Compound & Case & Method & Remark & Molecular adsorption energy (negative if bound) [eV] \\
\hline
amorphous SiO2 with 4.1 OH per nm² & bis(2,4-dimethylpentadienyl)ruthenium adsorbed on a full inhibitor layer of (dimethylamino)trimethylsilane (bound by SiMe3(NMe2) + H* → SiC3H9* + C2H7N; 2.8 per nm²), less one molecule per cell,, 1.45 nm² cell & optB88-vdW//r²SCAN+rVV10 & not checked against measurements; one patch of a glass that a learned potential made; the slab has a lower form & -1.01 \\